Simulation summary

formula & space group & case & theory & remark & anisotropic component (A∥ − A_iso)/2 of the ⁹¹Zr hyperfine tensor [MHz] \\
\hline
monoclinic ZrO2 & P21/c & F on O's site next to interstitial F, charge +1, spin 1/2, on the O site with 3 Zr at a mean 2.09 Å, about C1 symmetry, nucleus: Zr with 7 O at 2.05 to 2.27 Å, 3.53 Å from the atom with the most spin & HSE & the isotropic part lacks core polarization & -0.11 \\
HfZrO4 & Pc & Sc on Hf's site next to Ta on Hf's site, polar orthorhombic phase, Hf and Zr in alternate (001) planes, charge -1, spin 1/2, about C1 symmetry, nucleus: Zr with 7 O at 2.04 to 2.26 Å, 3.44 Å from the atom with the most spin & HSE & hardly checked against measurements for such a metal; the isotropic part lacks core polarization & -0.46 \\
corundum (aluminum oxide) & - & substitutional N on the O site complexed with substitutional Zr on the Al site, charge +1, spin 1/2, about C1 symmetry, nucleus: Zr with 5 O at 1.97 to 2.17 Å and 1 N at 2.18 Å, part of the defect, 2.18 Å from the atom with the most spin & PBEsol on HSE06 geometries & the isotropic part lacks core polarization & -12.2 \\
ZrSiO4 & I41/amd & Al on Si's site next to Y on Zr's site, charge -1, spin 1/2, about Cs symmetry, nucleus: Zr with 8 O at 2.11 to 2.28 Å, 2.28 Å from the atom with the most spin & PBEsol on HSE06 geometries & the isotropic part lacks core polarization & 0.37 \\